Crystal & Symmetry & System & Method & Remark & Result \\
\hline
bare monoclinic HfO2(001) & - & surface O atom (bonded to 2 Hf; 0.2 Å below the adsorbate-free surface's top heavy atom) beside intact adsorbed Hf(NMe2)4, coverage 0.95 per nm² & r2SCAN on r2SCAN+rVV10 geometries & the surface is metastable, as it has a lower form; partly dissociated, with a bond stretched by over 18%; includes a rearrangement of the slab & initial-state Bader charge of O (no core hole) -1.25 e; Bader charge of O with the core hole (hole charge included) -0.75 e \\
Sn substituted for Si at the (211) twin boundary of C11b-type WSi$_2$ & - & replacing Si at the most compressed boundary site, coverage of one solute atom per 0.85 nm² & r2SCAN meta-GGA & not checked against measurements & segregation energy relative to a substitutional site in bulk WSi$_2$ (negative = favorable segregation) 0.79 eV \\
chlorine substituting for oxygen in amorphous indium gallium oxide with In:Ga = 3:1 & - & - & DD-PBE0 & a learned potential made the glass; not checked against measurements; a lower hop is often missed; one hop doesn't show how mobile it is & σ over sites of the minimum single-hop migration barrier, Cl at q = +1 0.50 eV \\
β-Ga2O3 (C2/m) with Bi on 4.17% of the Ga sites (1.6×10²¹ cm⁻³) & - & periodic array of neutral dopants, site beside 6 O, at the undoped r2SCAN lattice, site symmetry m, no spin-orbit coupling & HSE06 on r2SCAN geometries & not checked against measurements & calculated mean energy of the in-gap impurity band above the valence band maximum 1.66 eV; calculated offset from the valence band maximum to the bottom of the in-gap dopant band 1.43 eV; calculated E$_{max}$(in-gap impurity band) − E$_v$ 1.72 eV; occupied fraction of the impurity-derived gap states 100 %; projection of the in-gap impurity band onto the Bi atom 30 %; projection of the in-gap impurity band onto the atoms adjacent to Bi 58 % \\
the aqueous cleavage of the Si-O bond of Si(OSiH3)F2-OSiH3 (a cluster model of SiO2) by HF2⁻ & - & 6 further explicit waters, etchant at 1 mol/L, associative path & ωB97M-V/SMD//B3LYP-D4 & this method missed its lab check; in ωB97M-V/SMD it lies below a neighboring minimum, so is no barrier from that side & free energy of the third activated complex (H transfer) relative to the sum of the individual reactant free energies at 25 °C -4.5 kJ mol⁻¹ \\
wurtzite aluminum nitride & P6$_3$mc & point defect Si$_{\mathrm{N}}$, +1 charge state with 2 unpaired e⁻ & GGA-PBEsol & from a small supercell, whose images affect the defect strongly & radial distance R of the 2 nearest Al atoms from Si 2.30 Å; Si–Al distance (3rd nearest Al atom) 2.30 Å; distance between Si and its 4th closest Al neighbour 2.30 Å \\
gas-phase oxidative addition Ir(MeCp) + CH3CH2I → Ir(C2H5)(MeCp)I & - & - & ωB97X-D3(BJ) & - & q$_{Hirshfeld}$(Ir) in the product 0.14 e \\
zinc-blende gallium arsenide & F$\bar{4}$3m & Sn$_{\mathrm{Ga}}$–Cu$_{\mathrm{Ga}}$ center, minimum-energy configuration at every charge state & HSE06 hybrid DFT & - & ΔV$_{rel}$ (q = -1, E$_F$ = E$_V$) 6.2 Å^3; Ω$_{rel}$ for q = -1 with E$_F$ at the conduction-band minimum -12.6 Å^3; (dE_f/dε_∥)_min over orientations, (001) biaxial strain, tension positive, q = -1, E$_F$ = E$_{VBM}$ -33 meV/%; (dE_f/dε_∥)_max over orientations, (001) biaxial strain, tension positive, q = -1, E$_F$ = E$_{VBM}$ -30 meV/%; strain derivative of the defect formation energy for uniaxial stress along [110] (tensile strain positive), charge state -1, E$_F$ at the VBM, minimum over defect orientations -17 meV/%; max. dE_f/dε over orientations (uniaxial stress ∥ [110], tensile ε > 0, q = -1, E$_F$ = E$_{VBM}$) -15 meV/% \\
TiO$_2$-terminated tetragonal SrTiO$_3$(001), initially bare, with 7.4 O per nm² each replaced by 2 F & - & 1.21 nm² supercell & r2SCAN+rVV10 & a rebuilt layer, which a real surface needn't reach; from a provisional projection; the slab may be too thin & initial-state average ICOHP of the back bonds to O left unbroken, for surface Ti that gains 1 added F neighbours -4.61 eV; mean ICOHP of remaining titanium–oxygen back bonds after the modification at surface Ti attached to 1 added F -4.86 eV \\
the reaction chd* → cyclo[CH2CHCHCHCHCH]* + H* on Cu(111) & - & chd: 1,3-cyclohexadiene & RPBE//rev-vdW-DF2 & - & E$_{TS}$ − E(gas-phase reactant) 1.60 eV \\
a shorted capacitor of polar (Pca21) ZrO2 (001) between Ni-ended NiSi2(001) electrodes & - & 8 cation planes thick, fluorite-type NiSi2 strained to fit the film, abrupt single-domain model, polarization counted from cubic fluorite & PBEsol on r2SCAN+rVV10 geometries & not checked against measurements; the electrode is strained by up to 5.8% & electric field in the film perpendicular to the interfaces (positive in the polarisation direction) 3.3 MV/cm \\
gaseous Ir(acac)(CO)2 & - & name: (acetylacetonato)dicarbonyliridium & G0W0@ωB97X-D3(BJ)//ωB97X-D3(BJ) & not checked against measurements & electron binding energy of occupied level 1, numbered downward from the highest with degenerate levels taken together 8.2 eV; electron binding energy of occupied level 2, numbered downward from the highest with degenerate levels taken together 8.7 eV; electron binding energy of occupied level 3, numbered downward from the highest with degenerate levels taken together 9.0 eV; electron binding energy of occupied level 4, numbered downward from the highest with degenerate levels taken together 9.7 eV; electron binding energy of occupied level 5, numbered downward from the highest with degenerate levels taken together 9.8 eV; electron binding energy of occupied level 6, numbered downward from the highest with degenerate levels taken together 10.6 eV \\
Ga-Zn-O in the amorphous phase (Ga:Zn at. ratio 5:1) & - & O atom (bonded to 3 Ga; 3.86 Å from the defect) (the higher in shift of 2 such) at an O vacancy (charge 0; the missing O was bonded to 3 Ga; nearest metals Ga at 1.5 Å, Ga at 1.7 Å, Ga at 2.9 Å, Ga at 3.0 Å and Zn at 3.5 Å) & r2SCAN meta-GGA & not checked against measurements; a learned potential made the glass; with the core hole its sign may differ & initial-state O 1s core-level shift (CLS) from the mean O binding energy in the defect-free film 0.24 eV; initial-state oxygen 1s core-electron binding energy minus that of the same atom without the defect 0.08 eV \\
hexagonal lanthanum oxide & - & Zr$_{\mathrm{La}}$–N$_{\mathrm{O}}$ center, charge +1, spin 1/2, on the O site with 6 La at a mean 2.73 Å, about C1 symmetry, nucleus: La with 7 O at 2.35 to 2.79 Å, 4.85 Å from the atom with the most spin & PBEsol on HSE06 geometries & this charge is never the stable one; the isotropic part lacks core polarization & isotropic hyperfine constant a$_{iso}$ of ¹³⁹La 12.0 MHz; b(¹³⁹La) (A∥ = a$_{iso}$ + 2b) 2.59 MHz \\
amorphous SiO2 with 4.1 F per nm² & - & etch step (*O)SiF3 + HF(g) + H2O(g) → *OH + H2O(g) + SiF4(g) (HF breaking the last Si-O back bond, with H2O as the proton's relay; once the site has reacted with 1 HF), at the Si that starts bonded to F at 1.56, F at 1.57, F at 1.57 and O at 1.61 Å, whose 1.61 Å bond breaks, 1.45 nm² cell & RPBE//r2SCAN+rVV10 & not checked against measurements; one patch of a glass that a learned potential made; one site of one small amorphous model; the surface is metastable, as it has a lower form & coadsorption energy E$_{coads}$ of both reactant molecules (negative = bound) -0.15 eV; E$_{rxn}$ (non-interacting products minus non-interacting reactants) -0.62 eV; ΔE$_{rxn}$ (separated reactants → separated products, best site found) -0.63 eV; energy of reaction from infinitely separated reactants to surface-bound products prior to desorption -0.68 eV; desorption energy E$_{des}$ of both gas-phase products 0.06 eV \\
4H-SiC (P63mc) with a substitutional V concentration of 3.0×10²¹/cm³ (6.25% of Si lattice sites) & - & periodic array of neutral dopants, site beside 4 C (quasi-cubic), at the undoped r2SCAN lattice, no spin-orbit coupling & HSE06 on r2SCAN geometries & not checked against measurements & ΔE$_{VBM}$ (doped minus undoped, host cores aligned) -0.146 eV; spectral weight retained by the valence band edge 83 %; fraction of the valence band edge state on vanadium 1.1 %; difference in valence band edge energy between spin channels (minority minus majority) 0.000 eV; ΔE$_C$ on doping (host-core aligned) -0.034 eV; spectral weight retained by the conduction band edge 86 % \\
(111)-oriented bixbyite In$_2$O$_3$ with a bare surface & - & Cl atom (in Cl4Ta; bonded to Ta, and to In of the surface; Cl-Ta 2.85 Å, Cl-surface In 2.52 Å) of reacted TaCl5 (split into Cl4Ta (on In and O) and Cl (on In)), adsorbed at a surface density of 0.56 × 10¹⁴ per cm² & r2SCAN ΔSCF on r2SCAN+rVV10 geometries & not checked against measurements; other products may be lower & E$_B$(Cl 2p3/2) minus mean E$_B$ of the 5 Cl bonded to Ta in gaseous TaCl$_5$ -2.52 eV; Cl 2p3/2 initial-state CLS relative to the Cl bonded to Ta in the free TaCl$_5$ molecule, mean of 5 such atoms -1.43 eV; final-state effect on the Cl 2p3/2 BE shift, referenced to Cl bonded to Ta in the gas-phase TaCl$_5$ molecule (average of 5 such atoms) -1.09 eV \\
non-polar orthorhombic (Pbcn) Hf0.75Zr0.25O2 with Mg on 3.12% of the cation sites and compensating vacancies on 1.56% of the O sites & - & stress-free, one quasi-random Hf23Zr8MgO63 cell & GGA-PBEsol & not checked against measurements & shortest lattice parameter of the pseudocubic cell 4.934 Å; intermediate pseudocubic lattice constant 5.197 Å; largest of the three pseudocubic cell lengths 5.680 Å \\
bare Ru(0001) & - & C atom (bonded to 3 H and Hf, and to 2 Ru of the surface) of intact adsorbed HfCp2Me2, coverage 0.99 per nm² & RPBE ΔSCF on r2SCAN+rVV10 geometries & its lab check passed, but had no case like this; partly dissociated, with a bond stretched by over 18% & BE(C 1s) relative to the Fermi edge with single-line experimental calibration 284.72 eV \\
Si$_{52}$N$_{56}$H$_{16}$ model of Si-rich a-SiN:H with 13% hydrogen content & - & reaction Si-H + HCl → Si-Cl + H2 of one molecule with one Si-H bond, at one 1.48 Å bond picked as typical, with the attacked Si bonded to 1 H and 3 N, and the leaving H to 1 Si, at the transition state & r2SCAN+rVV10 & the glass is a bond-switching model & ν$_{imag}$ (rest of the glass frozen) 562 cm^-1; d(Si–H) between the attacked and leaving atoms 1.74 Å; d(Si–Cl) between the attacked atom and the Cl from the molecule 2.73 Å; internuclear distance r from the transferred H to the Cl of the attacking molecule 1.76 Å; d(H_leaving–H_transferred) 0.86 Å \\
4H-SiC & P63mc & vanadium (V, which isn't a vacancy) on Si's site next to interstitial C, 4H polytype, charge +3, on the Si site with 4 C at 1.88 to 1.89 Å, atom: V with 5 C at 1.85 to 2.10 Å and 3 Si at 2.45 to 2.55 Å, part of the defect & PBEsol ΔSCF on r2SCAN geometries & such values missed their lab check, which had only other elements; less sure, as charge may have moved towards the hole & V 2p core-level binding-energy shift relative to vanadium (V) on the Si site at charge +1 0.02 eV \\
an extra Ir atom in hydrogenated amorphous silicon carbonitride (SiCN:H) with 21% H & - & charge 0, mean over cells & r2SCAN+rVV10 on r2SCAN geometries & not checked against measurements; the glass is a bond-switching model; charge or spin leaves the guest in some cells; the guest binds to a flaw of the glass in some cells; the glass settles at the lowest site, which raises the barrier; a lower path may be missing & barrier to diffuse 10 Å from its lowest-energy site 5.16 eV \\
(10$\bar{1}$0) surface of β-Si$_3$N$_4$ bearing 4.5 NH$_2$ and 4.5 NH per nm², after 3.0 NH$_2$ per nm² were replaced by F & - & 1.32 nm² supercell & r2SCAN+rVV10 & - & Q$_{Bader}$ (mean) of added F bound to 1 Si -0.88 e; d_F-Si (avg.), added F bound to 1 Si 1.603 Å \\
Ti$_2$CN & I4$_1$/amd & Ca diffusion via vacancies, ordered alloy, substitutional on the Ti site, paired with a Ti vacancy & optB86b-vdW on r2SCAN geometries & the same calculation in r2SCAN missed its lab check & diffusion activation energy at constant vacancy concentration 4.37 eV \\